r2SCAN+rVV10 gives CrB-type CoY (space group Cmcm) a density of states within about 0.2 eV of the Fermi energy of 0.978 states/eV per atom and an average band velocity magnitude at E$_F$ of 1.798 10⁵ m/s.
WC predicts that Al$_3$CoSc$_3$SiGe (space group P$\bar{6}$) has a density of states within about 0.4 eV of the Fermi energy of 0.361 states/eV per atom.
SCAN+rVV10 predicts that SnHf$_3$ (space group Pm$\bar{3}$n) (on the lattice of Nb3Sn) has a computed bandgap energy of 0.00 eV.
DFT (LDA) predicts that MgRb$_2$CsBr$_5$ (space group Immm) has an effective mass of electrons of 0.35 m_0.
LDA (VWN) predicts that Mg3HgSe4 (space group P-43m) has an effective mass of electrons of 0.12 m_0.
PET-MAD-S 1.6 (machine-learned potential) predicts that Al$_2$C (space group P$\bar{3}$m1) has a cell volume per atom of 12.1 Å3/atom.
DFT-HSE06 predicts that AlGaBP$_3$ (space group Imm2) (on the lattice of GaAlBAs3) has a computed smallest valence-to-conduction band gap at the same k-point of 1.785 eV.
DFT-PBEsol predicts that anatase-type ZrO$_2$ (-1.2% biaxial strain in the (110) plane) has a lowest q = 0 optical phonon frequency ν$_{opt}$ (minus sign if imaginary) of 112.2 cm^-1, an average lattice thermal conductivity at 300 K of 13.65 W m-1 K-1, a κ$_L$ perpendicular to c at 300 K of 16.51 W m-1 K-1, a lattice thermal conductivity κ$_L$ along c at 300 K of 7.927 W m-1 K-1 and a directionally averaged lattice thermal conductivity at 300 K without isotope scattering of 13.79 W m-1 K-1. Experimentally, unstrained ZrO2 (cubic, Fm-3m) has a thermal conductivity of 2 W/(m K) (ceramic). Experimentally, unstrained ZrO2 (phase not stated) has a thermal conductivity of 1.97 W/(m K) and a thermal conductivity of 2.1 W/(m K) (ceramic, 298 K).
DFT-r2SCAN gives ordered Sc$_{0.25}$Ga$_{0.25}$Al$_{0.5}$N (space group Cmmm) (-1.5% uniaxial strain along [100]) an energy difference ΔE with respect to the unstrained lattice of 2.800 meV/atom and a uniaxial stress (+ tensile, − compressive) of -6.485 GPa.
DFT-r2SCAN gives Al$_2$ZnSeS$_3$ (space group Cm) a formation energy of -1.15 eV atom⁻¹.
DFT-r2SCAN gives PdCo$_4$ (space group C2/m) a density of states within about 0.4 eV of the Fermi energy of 0.807 states/eV per atom, a degree of spin polarisation around E$_F$ of -67.29 % and a max. atomic spin moment m$_s$ of 2.061 μ_B.
evGW@r2SCAN predicts that Ta$_2$BaAs$_2$O$_{11}$ (space group R$\bar{3}$m) (-2.4% biaxial strain in the (11-20) plane) has a computed smallest valence-to-conduction band gap at the same k-point of 5.673 eV.